Computed values

At the rev-vdW-DF2 level, MoO(C2H5)F3* + H* -> MoOF3* + C2H6* on Mo (110) (remark: this method puts whole depositions too far uphill) shows a reaction energy with each species adsorbed separately of 0.12 eV. At the r²SCAN+rVV10 level, the reaction P (adatom) + Ge (top layer) → P (top layer) + Ge (adatom) (an adatom's exchange into the top layer) on clean germanium (001) surface with a 2×1 reconstruction (in-plane supercell area 2.56 nm²) (remark: not checked against measurements) shows a net energy change on reaction, ΔE of -0.13 eV.